At the DFT (r2SCAN) level, Ag interface diffusion at the Ir(111) ∥ α-quartz SiO₂(0001) CSL interface (O-terminated) (matched at 13:4 surface cells, rotated by 13.9°, SiO2 strained by -0.4% and -0.4%) (remark: this method missed its lab check; an idealized interface) shows a ΔE_sub of Ag relative to the most stable Ag state there of 0.00 eV, a relative energy of the substitutional Ag–vacancy pair on Ir sites, referenced to the most stable Ag state there of 0.07 eV and a ΔE_int for Ag (interstitial or interstitialcy, relative to the most stable Ag state there) of 0.61 eV.